Within SOGGA, Be2Si2AsP3 (space group C2) (remark: doubtful: it includes the strain energy of another functional's geometry) is found to have an energy relative to the composition-weighted average of BeSiP2 and BeSiAs2 in their I-42d forms of 3.924 meV atom⁻¹. Within SOGGA, monoclinic ordered BeSiAs1.5P0.5 (space group C2) (remark: doubtful: it includes the strain energy of another functional's geometry) is found to have an energy relative to the composition-weighted average of BeSiP2 and BeSiAs2 in their I-42d forms of 3.527 meV atom⁻¹.